Computed values

| compound | symmetry | case | method | remark | result | expt. |
|---|---|---|---|---|---|---|
| HgZn6Te7 | I-4m2 | - | MACE-MPA-0 (machine-learned potential) | - | shear modulus (Hill average) 19.11 GPa; Young's modulus (Hill average) 50.06 GPa; elastic constant C11 74.69 GPa; elastic constant C12 20.30 GPa; elastic constant C13 36.10 GPa; elastic constant C33 59.76 GPa | - |
| Mg3ZnSTeSe2 | Amm2 | keeping the Cd3ZnSTeSe2 lattice | vdW-DF2 | - | elastic Debye temperature 217.5 K | - |
| InGaAl8As4Bi6 | Pm | keeping the InGaAl8As4Sb6 lattice | HSE06 | - | calculated band gap 0.00 eV | - |
| HfTi3N2 | P4mm | - | PBEsol | - | volume 12.8 Å³/atom | - |
| Co3Au3Sn2 | Pm | - | BEEF-vdW | - | net moment 0.00 μB/atom | - |
| Cu3BiTe4 | P-43m | - | MACE-MPA-0 (machine-learned potential) | without LO-TO splitting | top optical phonon 159 cm-1 | - |
| MnHgF2 | C2/m | - | MGGAC | - | net moment 0.00 μB/atom | - |
| BeMg3S2Te2 | R3m | - | PBEsol | - | energy of formation -0.96 eV/atom | - |
| rutile SnO2 | P42/mnm | - | GW (G₀W₀@PBE) | - | calculated band gap 2.44 eV | band gap 3.7 eV (rutile, 0 K) |
| 2H-YCuO2 | P63/mmc | (0001)-plane biaxial strain: -4.5% | PBEsol | doubtful: two programs disagree under PBEsol | extinction coefficient at 193 nm 0.809 | - |
| ScRu2Co | P4/mmm | - | HSE06 | - | net moment 0.61 μB/atom | - |
| KNaCu2TeSe | P-3m1 | - | HSE06 | - | calculated band gap 0.86 eV | - |